Computed values

PtMoTe4 (space group P-6m2) was studied in r2SCAN+rVV10, where its atomic volume equals 25.9 A^3/atom.
Within r2SCAN, TiSi2Se6 (space group P-31m) is found to have an E_f of -0.48 eV per atom.
Within HSE03, Ga2In2AsSb3 (space group R3m) is found to have an atomic volume of 30.7 A^3/atom.
Within HSE12s, PtZn3 (space group Pmm2) (remark: without LO-TO splitting) is found to have a highest Γ-point phonon frequency of 213 1/cm.
Within PET-MAD-S 1.6 (machine-learned potential), RuCuIn (space group P4/nmm) is found to have a bulk modulus B of 139 GPa.
Ti4Ni4In2BiSb (space group I-4) (under biaxial strain of -0.5% in the (001) plane) was studied in r2SCAN+SOC, where its calculated E_g equals 0.49 eV.
Co2MnNiB2 (space group Fmm2) was studied in r2SCAN (remark: without LO-TO splitting), where its highest Γ-point phonon frequency equals 575 1/cm.
AgIrCu (space group P4/nmm) was studied in PET-OMat-S (machine-learned potential), where its atomic volume equals 14.6 A^3/atom.